DFT results

ordered Ga0.6Al0.4As0.8Sb0.2 [R3m, #160], (0001)-plane biaxial strain: +1.6% by GFN1-xTB (tight binding) -> E(ε) − E(0) 4.352 meV per atom, mean biaxial stress (tension positive) 1.778 GPa
TiNbC2 [R-3m, #166], +3.6% [1-100]/[11-20] shear strain by PET-OMAD-S (machine-learned potential) -> E(ε) − E(0) 6.463 meV per atom, shearing stress (τ) 5.649 GPa
C14 HfOs2, uniaxially strained by +1.5% along [11-20], zero transverse strain by MACE-MPA-0 (machine-learned potential) -> E(ε) − E(0) 4.480 meV per atom, uniaxial normal stress (compression negative) 5.609 GPa
PdH [Fm-3m], +1.6% biaxial strain in the (001) plane by MACE-MPA-0 (machine-learned potential) -> E(ε) − E(0) 0.736 meV per atom, mean biaxial stress (tension positive) 0.792 GPa
SnSSe [C2/m, #12], [010] axis strained uniaxially by +1% by PET-OMAD-S+D3(BJ) (machine-learned potential) -> E(ε) − E(0) 0.608 meV per atom, uniaxial normal stress (compression negative) 0.870 GPa
TiSi2O6 [C2, #5], [010] axis strained uniaxially by +2% by MACE-MPA-0 (machine-learned potential) -> E(ε) − E(0) 1.183 meV per atom, uniaxial normal stress (compression negative) 1.228 GPa
In2BAlN4 [I-4, #82], (001)-plane biaxial strain: -1% by PET-MAD-S 1.6 (machine-learned potential) -> E(ε) − E(0) 1.772 meV per atom, mean biaxial stress (tension positive) -2.593 GPa
RuO4 [C2/c, #15], (100)-plane biaxial strain: +0.75% by rev-vdW-DF2 -> E(ε) − E(0) -0.127 meV per atom, mean biaxial stress (tension positive) 0.171 GPa